## CdSnSe2 (space group P-6m2), external pressure of 1.5 GPa
rVV10 results
N(E) within ~0.2 eV of E_F: 0.393 states/eV per atom